Simulation summary

Calculations on tetragonal LiLaF4 (#88) with r2SCAN yield a spacing of the two lowest CBs of 0.00 eV, a hole effective mass of 9.5 m_0, an effective hole mass for density of states calculations of 23 m_0, a valence band effective density of states Nv at 300 K of 2.8e+21 per cm³ and a valence-band separation Ev1 − Ev2 of 0.00 eV. With r2SCAN+rVV10, we obtain for monoclinic Rb2U2VS6 (#12) a saturation magnetization of 0.27 T and a P(EF) of 100 %. With r2SCAN+rVV10 shifted to the HSE06 gap, we obtain for monoclinic CsScP2Se3S4 (#5) a real part of the refractive index for E ∥ c at 589 nm of 2.33, an index of refraction along b at a wavelength of 589 nm of 2.41 and a n(589 nm) for E ⊥ bc of 2.57. With r2SCAN shifted to the HSE06 gap, we obtain for monoclinic Li4ZrRuO6 (#5) a computed absorption onset relative to the band gap of 0.17 eV, a direct-transition absorption onset at α = 10 × 10⁴ cm⁻¹ of 2.29 eV, an optical absorption coefficient for vertical transitions at a wavelength of 589 nm of 3.6 per μm and a theoretical maximum power conversion efficiency of a 0.5 μm thick solar cell from direct absorption of 16.9 %. Calculations on monoclinic CuSnGeTe3 (#11) with r2SCAN+rVV10 yield an average QTAIM atomic volume of Cu of 14.5 Å³, an average QTAIM atomic volume of Sn of 25.5 Å³, an average QTAIM atomic volume of Ge of 19.0 Å³ and an average QTAIM atomic volume of Te of 34.5 Å³. Calculations on hexagonal NdNiAl (#189) with r2SCAN yield a R(450 nm) of 55 %, a R(550 nm) of 57 %, a R(633 nm) of 55 % and a R(650 nm) of 55 %. With r2SCAN, we obtain for orthorhombic Sc3IrPd2 (#65) an enthalpy of formation of -1.0 eV per atom. Calculations on tetragonal SrZn2Al6 (#123) with r2SCAN yield a L* (CIELAB colour) of 91, an a* of -1, a b* coordinate in CIELAB colour space of 0.00 and a C* (CIELAB color) of 1.